First-principles data

According to harmonic transition-state theory on RPBE//rev-vdW-DF2, the reaction Ru(dmbd)(CO)3* → Ru(CH3C(CH)C(CH2)CH3)(CO)3* + H* on Ru(10-15) precovered with 1.2 dmbd per nm² (1.69 nm² cell, dmbd: 2,3-dimethylbutadiene) (remark: an adsorbed state may be short-lived; may be too fast, as any rise to the separated fragments isn't counted) has a base-10 logarithm of the forward reaction rate constant in s⁻¹ at 200 °C of 3.2, a base-10 logarithm of the forward reaction rate constant in s⁻¹ at 300 °C of 4.6 and a base-10 logarithm of the forward reaction rate constant in s⁻¹ at 400 °C of 5.6.
At the harmonic transition-state theory on RPBE//rev-vdW-DF2 level, the surface reaction CH3CH2OH_ads → CH3CHOH_ads + H_ads on Mo(110) with 10.7 × 10¹⁴ cm⁻² of preadsorbed O (A = 1.12 nm²) (remark: the layer has a lower arrangement that the search missed) shows a base-10 logarithm of the forward reaction rate constant in s⁻¹ at 200 °C of -3.4, a base-10 logarithm of the forward reaction rate constant in s⁻¹ at 300 °C of -0.7 and a base-10 logarithm of the forward reaction rate constant in s⁻¹ at 400 °C of 1.2.
According to harmonic transition-state theory on optB88-vdW//rev-vdW-DF2, the reaction Rh(EtCp)(chd)* → Rh(cyclo[CH2CHCHCHCHCH])(EtCp)* + H* on Rh(211) precovered with 7.9 O per nm² (1.78 nm² cell, chd: 1,3-cyclohexadiene) (remark: the same calculation in rev-vdW-DF2 missed its lab check on clean surfaces' barriers; the layer rearranges into a higher form than its reference, and a lower one may exist; an adsorbate's ring lies on the surface, and has nearly left its metal; may be too fast, as any rise to the separated fragments isn't counted) has a base-10 logarithm of the forward reaction rate constant in s⁻¹ at 200 °C of 1.1, a base-10 logarithm of the forward reaction rate constant in s⁻¹ at 300 °C of 3.2 and a base-10 logarithm of the forward reaction rate constant in s⁻¹ at 400 °C of 4.7.
According to harmonic transition-state theory on rev-vdW-DF2, CH3NC(CH3)NCH2* → CH3NC(CH3)NCH* + H* on Al/Ru-terminated RuAl(110) (remark: this method missed its lab check on barriers) has a base-10 logarithm of the forward reaction rate constant in s⁻¹ at 200 °C of 13.0, a base-10 logarithm of the forward reaction rate constant in s⁻¹ at 300 °C of 13.0, a base-10 logarithm of the forward reaction rate constant in s⁻¹ at 400 °C of 13.1, a log10(k_rev/s⁻¹) at 300 °C, per site at unit coverages of 7.6 and a log10 of the reaction probability per gas-surface collision at 300 °C of 0.0.
At the harmonic transition-state theory on r2SCAN+rVV10//rev-vdW-DF2 level, the reaction Ir(EtCp)(chd)* → Ir(chd)* + (EtCp)* on Ir(111) precovered with 5.0 O per nm² (1.61 nm² cell, chd: 1,3-cyclohexadiene) (remark: the same calculation in rev-vdW-DF2 missed its lab check on clean surfaces' barriers; an adsorbed state may be short-lived; DFT didn't follow the whole path; may be too fast, as any rise to the separated fragments isn't counted) shows a base-10 logarithm of the forward reaction rate constant in s⁻¹ at 200 °C of 4.9, a base-10 logarithm of the forward reaction rate constant in s⁻¹ at 300 °C of 6.1 and a base-10 logarithm of the forward reaction rate constant in s⁻¹ at 400 °C of 6.9.